## Co$_{2}$CuO$_{5}$Zn$_{2}$ (Amm2)
PET-OMat-S (machine-learned potential) results
remark: without LO-TO splitting
highest-frequency Γ mode without LO–TO splitting: 726 1/cm

## Ruddlesden-Popper Ba$_{2}$O$_{4}$Sn (I4/mmm), shear strain of +1.5% between the [110] and [001] directions
DSH results
theoretical band gap: 5.64 eV